Calculated properties

With HSE06//r2SCAN+rVV10, we obtain for hydroxylated monoclinic HfO2(-111), with 2.3 terminal OH and 2.3 bridging OH per nm², after adsorbing 4.6 HCl per nm² (1.31 nm² cell) a shift of the vacuum level from the unmodified surface (against the potential deep in the slab) of 1.21 eV.
With a mean-field microkinetic model on RPBE//rev-vdW-DF2 (worse than guessing on published processes), we obtain for thermal ALD of Rh on Rh(111) from RhF6, then N2H4 (doses: 10 Pa for 2 s then 100 Pa for 10 s, with 5 s purges) (remark: this model missed its lab check; saturation is unsure, as dense layers rebuild the surface) a lowest temperature of the ALD window (scanned from 50 to 400 °C) of 275 °C.
With TASK, we obtain for oxygen vacancy near the HfO2/Si(001) interface (6.6 Å into the amorphous HfO2 from interface 2, the lower (001) face of Si against HfO2, at a site bonded to 3 Hf) (remark: one site in one model; a metastable level in HSE06; the same calculation in HSE06 missed its lab check) a transition level above valence band of Si (+1/0) of 1.00 eV.
With r²SCAN, we obtain for magnesia (Fm-3m, #225) (in tension along [110], other stresses relaxed) (remark: past the first instability in r2SCAN) a lowest phonon frequency (over a small supercell's wavevectors without the translations, negative if imaginary, at 17.5% tensile strain) of -3.98 THz, a lowest phonon frequency (over a small supercell's wavevectors without the translations, negative if imaginary, at 20% tensile strain) of -5.68 THz and a lowest phonon frequency (over a small supercell's wavevectors without the translations, negative if imaginary, at 22.5% tensile strain) of -6.81 THz.
Calculations on an In atom (with a share of the trapped electrons; neighbours O at 2.32, 2.37 and 2.51 Å; nearest metal Zn at 3.05 Å; 3.56 Å from the defect) at interstitial H (charge -1; as a hydroxyl; nearest metals Ga at 2.4 Å, In at 2.6 Å, Ga at 2.7 Å, Zn at 2.8 Å and In at 3.3 Å) in InGaZnO4 (amorphous) with HSE06 ΔSCF on r2SCAN geometries (remark: not checked against measurements; a learned potential made the glass; it may ionize in a larger cell; metals trap two of the electrons, and in HSE06 such forms are almost never as stable as charge +1; without the cell's charged background, about 0.2 eV higher per unit of positive charge) yield a core-level In 3d binding-energy shift (relative to its element's mean in the defect-free film) of -0.40 eV.
Calculations on the hydrolysis in liquid water of the Si–O linkage of a Si(OSiH3)2(CH3)-OSiH3 cluster representing a low-dielectric-constant organosilicate (3 further explicit waters, in pure water, associative path) with ωB97M-V/C-PCM//B3LYP-D4 (remark: this method missed its lab check; the change with temperature is unreliable) yield a log10 of the Eyring rate per bond in s⁻¹ (80 °C, in pure water) of -7.1 and a log10 of the Eyring rate per bond in s⁻¹ (160 °C, in pure water) of -5.3.
With r2SCAN+rVV10, we obtain for one CO2 molecule in porous organosilicate glass (SiCOH) with a CH3:Si ratio of 2:3 (Si27C18O45H54 model) (at one cell's lowest site, centred 2.83 Å from the nearest atom of the undisturbed glass, closest contact O to H 2.72 Å, at rest) (remark: the glass is a bond-switching model) a Bader charge of the molecule of -0.03 e, a longest bond length in the molecule of 1.170 Å, a largest displacement of an atom of the glass of 0.27 Å and a strain energy of the glass of 0.01 eV.
With r²SCAN, we obtain for the P-4m2 phase of Si3Ge with gallium substituted for 6.25% of its germanium atoms (7.5×10²⁰ dopants per cm³) (ordered alloy, periodic array of neutral dopants, at the undoped r2SCAN lattice, no spin-orbit coupling) (remark: not checked against measurements) an energy of the conduction valley at 0.33 of the way from Γ to Z relative to the band edge (undoped host) of 0.189 eV and a change on doping in the energy of the conduction valley at 0.33 of the way from Γ to Z relative to the band edge of -0.013 eV.
Calculations on MoNF2(ad) → MoF2(ad) + N(ad) on β-Mo2N(001) (Mo/N-terminated) with optB88-vdW//rev-vdW-DF2 (remark: the same calculation in rev-vdW-DF2 missed its lab check; the saddle has no imaginary mode on a rigid slab; the barrier may be too low, as DFT didn't follow the whole path) yield an activation barrier from the adsorbed reactant of 1.22 eV.
With ωB97M-V/SMD//B3LYP-D4 with 12 explicit outer waters, we obtain for [SnF(OH)(H2O)2] (solvent: water) (seesaw, singlet) a total intrinsic atomic orbital charge on the outer waters of -0.04 e.
Calculations on a single gas-phase pair of neutral F and Mo atoms (lowest electronic state found, relative to the separate atoms) with scalar-relativistic MP2 (remark: not checked against measurements) yield an interaction energy (0.3 Å apart) of 2942.5 eV, an interaction energy (0.35 Å apart) of 1999.4 eV, an interaction energy (0.4 Å apart) of 1412.9 eV, an interaction energy (0.45 Å apart) of 1031.2 eV, an interaction energy (0.5 Å apart) of 767.0 eV and an interaction energy (0.6 Å apart) of 424.6 eV.
Calculations on the reaction O-H* + SiHCl3 → O-SiHCl2* + HCl (first ligand exchange) on hydroxylated α-Al2O3(0001) with 15.3 bridging OH/nm² (1.37 nm² cell) with transition-state theory on ωB97M-V//r2SCAN+rVV10 (remark: r2SCAN+rVV10 missed its lab check on barriers) yield a log10 of the rate of crossing the barrier in s⁻¹ (from the gas at 1 Torr, per free site, 100 °C) of -0.7, a log10 of the rate of crossing the barrier in s⁻¹ (from the gas at 1 Torr, per free site, 200 °C) of -0.4, a log10 of the rate of crossing the barrier in s⁻¹ (from the gas at 1 Torr, per free site, 300 °C) of -0.2, a log10 of the rate of crossing the barrier in s⁻¹ (from the gas at 1 Torr, per free site, 400 °C) of 0.0, a log10 of the rate constant of crossing the barrier in s⁻¹ (from the adsorbed state, 100 °C) of 4.6 and a log10 of the rate constant of crossing the barrier in s⁻¹ (from the adsorbed state, 200 °C) of 6.1.
With r2SCAN+rVV10, we obtain for HfO2 (polar orthorhombic Pca2₁) doped with Ca on 3.12% of the cation sublattice and charge-balanced by vacancies on 1.56% of O sites ((001) film at -1% biaxial strain, one quasi-random Hf31CaO63 cell) an effective coordination number of Ca of 5.9, a mean bond length of Ca of 2.281 Å, an effective coordination number of Hf of 6.7, a mean bond length of Hf of 2.121 Å, an effective coordination number of O of 3.4 and a mean bond length of O of 2.121 Å.
With TASK on r2SCAN geometries, we obtain for 4H-SiC (P63mc) with As on 1.56% of the C sites (7.6×10²⁰ cm⁻³) (periodic array of neutral dopants, site beside 4 Si (hexagonal), at the undoped r2SCAN lattice, site symmetry 3m, no spin-orbit coupling) (remark: not checked against measurements; another form is close in energy, and other methods may prefer it) a shift on doping of the lowest level into which the conduction band edge splits of -0.307 eV, a spectral weight of the lowest level into which the conduction band edge splits of 28 %, a shift on doping of the second-lowest level into which the conduction band edge splits of -0.003 eV and a spectral weight of the second-lowest level into which the conduction band edge splits of 71 %.
Calculations on a 4-layer stack of MoS2 in AbA BcB AbA BcB stacking (sites lettered from the bottom, anions in capitals, in an applied vertical field D/ε0, positive upward, atoms held fixed) with r2SCAN+rVV10 (remark: not checked against measurements) yield an out-of-plane electronic polarizability per area over ε0 (slope of the potential step against the field) of 20.56 Å.
Calculations on gaseous SnOF2 (name: difluorooxotin) with B2GP-PLYP-D3(BJ)//ωB97X-D3(BJ) (remark: not checked against measurements) yield a vertical ionization energy of 11.33 eV, an adiabatic ionization energy of 10.93 eV, a vertical electron affinity of 1.80 eV, an adiabatic electron affinity of 2.85 eV and an anion vertical detachment energy of 4.12 eV.
With CCSD(T)//ωB97X-D3(BJ), we obtain for the gas-phase dissociative ionization e⁻ + OsMe → Os + CH3⁺ + 2 e⁻ (remark: not checked against measurements) a thermochemical threshold energy at 0 K of 12.17 eV.
Calculations on the elementary step CNH2* + * → NH2* + C* on Ru(10-11) with harmonic transition-state theory on RPBE//rev-vdW-DF2 yield a log10 of the forward rate constant in s⁻¹ (200 °C) of 2.3, a log10 of the forward rate constant in s⁻¹ (300 °C) of 4.3, a log10 of the forward rate constant in s⁻¹ (400 °C) of 5.7 and a log10 of the backward rate constant in s⁻¹ (300 °C, per site at unit coverages) of -1.7.
Calculations on thermal ALD of Ni2Si on Ni-terminated δ-Ni2Si(100) (axes b < a < c) from Ni(dmap)2, then Si2H6 (doses: 10 Pa for 2 s then 100 Pa for 10 s, with 5 s purges, dmap: 1-dimethylamino-2-propoxide) with a mean-field microkinetic model on rev-vdW-DF2 (worse than guessing on published processes) (remark: this model missed its lab check; growth from the precursor alone may be false; the model has no sink for the precursor's carbon, so any that stays limits growth; saturation is unsure, as dense layers rebuild the surface; self-limited growth, off the film's composition, with solid C favoured) yield a net Ni growth per cycle (400 °C) of 1.2 atoms/nm² and a net Si growth per cycle (400 °C) of 2.5 atoms/nm².
With r2SCAN+rVV10, we obtain for an unsupported ultrathin film of rutile-phase GeO2 (P42/mnm) consisting of 9 cation planes parallel to (001) (bare) (remark: the same calculation in HSE06 missed its lab check; the k-mesh can miss a band edge) an ionisation energy (from the bulk band edge, mean of both faces) of 7.11 eV.
With LAK + Boltzmann transport with a constant mean free path, we obtain for TaMoN (P4/nmm, #129) (r2SCAN structure) (remark: the same calculation in r2SCAN missed its lab check; the lattice has imaginary phonons at 295 K in one or more functionals; so anisotropic that a polycrystal's value can lie far from the mean) an ordinary weak-field Hall coefficient at 295 K (negative if electron-like) (field along a) of -3.61 ×10⁻¹⁰ m³/C, an ordinary weak-field Hall coefficient at 295 K (negative if electron-like) (field along c) of -1.48 ×10⁻¹⁰ m³/C and an ordinary weak-field Hall coefficient at 295 K (negative if electron-like) (averaged over directions) of -2.90 ×10⁻¹⁰ m³/C.
Calculations on N substituting for Ni in an off-center position in Ni5Al3 (Cmmm, #65) (the 4h Ni site, with the a axis shorter than b) with r2SCAN + defect scattering theory (remark: not checked against measurements) yield a residual resistivity in the dilute limit (averaged over directions) of 37.0 μΩ cm per at.%, a residual resistivity in the dilute limit (along a) of 28.8 μΩ cm per at.%, a residual resistivity in the dilute limit (along b) of 52.3 μΩ cm per at.% and a residual resistivity in the dilute limit (along c) of 29.8 μΩ cm per at.%.
Calculations on the O atom (of those within 4 Å) whose 1s level changes most at an O vacancy holding one H (charge +1) in amorphous multicomponent oxide with In, Ga and Zn cations in a mole ratio of 2:1:1 with HSE06 ΔSCF on r2SCAN geometries (remark: not checked against measurements; a learned potential made the glass; without the cell's charged background, about 0.2 eV higher per unit of positive charge; some sites include a lasting rearrangement of the glass) yield a core-level O 1s binding-energy shift (relative to its element's mean in the defect-free film, mean over 20 sites) of 0.30 eV, a core-level O 1s binding-energy shift (relative to its element's mean in the defect-free film, lowest of 20 sites) of -0.56 eV, a core-level O 1s binding-energy shift (relative to its element's mean in the defect-free film, highest of 20 sites) of 0.88 eV, a core-level O 1s binding-energy shift (relative to its element's mean in the defect-free film, mean over the 4 sites where it's bonded to 2 In, 1 Ga and 1 Zn) of 0.24 eV, a core-level O 1s binding-energy shift (relative to its element's mean in the defect-free film, mean over the 3 sites where it's bonded to 2 In and 2 Zn) of 0.33 eV and a core-level O 1s binding-energy shift (relative to its element's mean in the defect-free film, mean over the 4 sites where it's bonded to 3 In and 1 Ga) of 0.53 eV.
With RPBE ΔSCF on r2SCAN+rVV10 geometries, we obtain for a surface Al atom (bonded to 6 Ru and 3 Al, and to F of the adsorbate; level with the adsorbate-free surface's top heavy atom) beside reacted MoF6 (split into F5Mo (on Al and Ru) and F (on Al and Ru)) on bare RuAl(110) (coverage 1.00 per nm²) (remark: its lab check passed, but had no case like this; its calibration, in a metal, may not carry over; other products may be lower) a core-level Al 2p3/2 binding energy (from the Fermi level, calibrated to one measured line) of 72.34 eV.